{"formula": "Al₄MoNi₅", "sg": "P4/mmm, No. 123", "case": "under biaxial strain of +1.5% in the (001) plane, other dimensions fixed", "xc": "LDA", "electronic DOS in a window of about ±0.2 eV centered on the Fermi energy [states/eV per atom]": 0.625}